compound	symmetry	system	functional	remark	work function [eV]
(100) GaIr<sub>2</sub>CaSi surface	P4/nmm	8.2 Å film	r²SCAN+SOC	-	4.1
(10-10) Ga<sub>4</sub>Ag<sub>2</sub>PdBa surface	R-3m	5.1 Å film	r2SCAN	-	3.7
Ti4CrN5	I4/mmm	(110) surface, 8.4 Å film	LDA	not the ground state	3.4
InAuMgCa	-	(110) slab, about 12 Å thick (on the ordered crystal's own axes), with Cd for the outermost In	optB88-vdW	-	4.0
Mg2Rh	I4/mmm	(110) surface, 11.2 Å film	r²SCAN+rVV10	-	4.2
(110) Sn<sub>6</sub>In<sub>5</sub> surface	C2/m	16.2 Å film	HSE06	-	4.1
(11-20) InAuSb surface	P3m1	12.2 Å film	r2SCAN	-	4.5
Nb<sub>2</sub>FeS<sub>6</sub>	-	P<sub>S</sub> (site 1 of 3) in a sheet, 1 in 18	HSE06	doubtful: this k-mesh is coarse for a metal	5.7
(311) L12 Pd<sub>3</sub>Fe surface	Pm-3m	6.9 Å film	r2SCAN	-	4.6
rubidium potassium arsenide Rb2KAs	P63/mmc, hexagonal	(11-20)-oriented surface, 14.6 Å slab	PBEsol	-	2.4
TiHf<sub>2</sub>Se<sub>2</sub>Te<sub>4</sub>	-	V<sub>Te</sub><sup>×</sup> (next to 1 Hf and 2 Ti) in a sheet, 27-atom cell	r2SCAN	-	4.8
(100) Cr<sub>4</sub>V<sub>5</sub> surface	I4/mmm	8.7 Å film	r²SCAN+rVV10	-	4.2
(110) InAgAu surface	I4mm	12.6 Å film	PBEsol	-	4.6
(10-11) Co<sub>6</sub>VGe<sub>6</sub> surface	P6/mmm	11.2 Å film	r2SCAN	doubtful	4.9
CaY2Cu	P4/mmm	(110) surface, 12.4 Å film	HSE06	-	3.0
(11-20) IrCr surface	P-6m2	6.6 Å film	r2SCAN	doubtful: the cells may be in different spin or electronic states, so their differences needn't come from the stated change	4.6